Simulation summary

monoclinic ZnHg2S2Se (space group Cm), antimony on the sulfur site (site 4 of 4), on 1 of 12 sublattice sites by MS1 (remark: doubtful: it includes the strain energy of another functional's geometry) → substitution energy 1.8 eV
tetragonal scandium zirconium nitride ScZr4N5 (space group I4/m) by LDA (remark: doubtful: it includes the strain energy of another functional's geometry) → formation enthalpy -2.3 eV/atom
monoclinic In6NP3As2 (space group Pm), tin on the indium site (site 2 of 6), on 1 of 12 sublattice sites by r²SCAN → substitution energy 0.6 eV
WSiO4 (space group I41md) by PET-OMAD-S (machine-learned potential) (remark: doubtful: the cell and its end members may not have kept one structure) → ΔE_mix vs. P42/mnm SiO2 and P42/mnm WO2 215.6 meV/atom